formula	space group	system	theory	remark	result
Ga5InP3Sb3	#156	-	r2SCAN	without LO-TO splitting	highest zone-center phonon frequency 356 cm⁻¹
Pb2AlNbO6	P4/mmm	-	HSE06	-	computed smallest direct gap 1.818 eV; hole mass (harmonic mean over directions) 0.460 m_e
Ga5InSb6	#146	-	MS-PBEl	-	volume 30.3 Å³ per atom
ZnPd5Ti	#123	-	PET-OMat-S (machine-learned potential)	-	elastic constant C44 72.38 GPa; Poisson's ratio (Hill average) 0.332; longitudinal speed of sound in a polycrystal 4.601 km/s; transverse speed of sound in a polycrystal 2.305 km/s; elastic Debye temperature 305.9 K
Sc3N2	P-3m1	-	PET-OMat-S (machine-learned potential)	-	bulk modulus 119 GPa
InNiRuSc	#216	-	LDA	-	volume 15.1 Å³ per atom
ZnPtBaGe2	#119	-	r2SCAN+SOC	-	volume 21.5 Å³ per atom
Sn4Cu	#68	+2% [010] uniaxial strain, lateral dimensions fixed	PBEsol	without LO-TO splitting	highest zone-center phonon frequency 151 cm⁻¹